One impact of a neutral 25 eV Ar atom on tetragonal α-cristobalite SiO₂(101) with single silanols (4.9 per square nanometre) and 2.5 added HF per square nanometre (incidence along the surface normal, lateral distance 1.30 Å to the O atom 1.1 Å below the top and 0.26 Å to the Si atom 2.1 Å below the top, slab temperature 0 K) was studied in r²SCAN molecular dynamics (remark: one trajectory, not a mean), where its maximum depth d_max of Ar below the topmost host atom (negative above it) equals 0.78 Å, its projectile–F distance of closest approach equals 2.83 Å, its projectile–H distance of closest approach equals 2.25 Å, its projectile–O distance of closest approach equals 1.81 Å, its projectile–Si distance of closest approach equals 1.64 Å and its maximum Si recoil energy in the slab equals 2.93 eV.
Within r²SCAN molecular dynamics, one impact of a neutral 15 eV Ar atom on amorphous Al₂O₃ with fluorine, reconstructed (normal incidence at 0 K, aimed 0.1 Å off the highest Al, the path missing an F 1.3 Å above the top by 0.84 Å and a top-level Al by 0.10 Å) (remark: one trajectory, not a mean; a learned potential made the glass) is found to have a maximum depth d_max of Ar below the topmost host atom (negative above it) of -1.37 Å, a projectile–Al distance of closest approach of 1.97 Å, a projectile–F distance of closest approach of 1.78 Å, a projectile–O distance of closest approach of 2.18 Å, a maximum Al recoil energy in the slab of 1.71 eV and a maximum O recoil energy in the slab of 1.05 eV.
Within r²SCAN molecular dynamics, one impact of a neutral 25 eV Ar atom on hydroxylated monoclinic HfO2(-111), with 2.3 terminal OH, 2.3 bridging OH and 2.3 H2O per nm² (along the normal, straight-in line passing 1.16 Å from H (z = +0.2 Å) and 1.18 Å from O (z = −0.3 Å), z from the top, slab at 0 K) (remark: one trajectory, not a mean) is found to have a maximum depth d_max of Ar below the topmost host atom (negative above it) of 1.48 Å, a projectile–H distance of closest approach of 1.76 Å, a projectile–Hf distance of closest approach of 1.96 Å and a projectile–O distance of closest approach of 1.84 Å.
Within r²SCAN molecular dynamics, one impact of a neutral 15 eV Ar atom on GaN(0001) covered with ¾ Cl per top-layer Ga (normal incidence, aimed 0.1 Å from the highest Ga atom, on a line passing 1.78 Å from an Cl 1.8 Å above the top and 1.85 Å from an Cl 1.8 Å above the top, slab at 0 K) (remark: one trajectory, not a mean) is found to have a maximum depth d_max of Ar below the topmost host atom (negative above it) of -1.44 Å, a projectile–Cl distance of closest approach of 2.15 Å, a projectile–Ga distance of closest approach of 1.92 Å, a projectile–N distance of closest approach of 2.62 Å, a maximum N recoil energy in the slab of 0.09 eV and a maximum Ga recoil energy in the slab of 1.70 eV.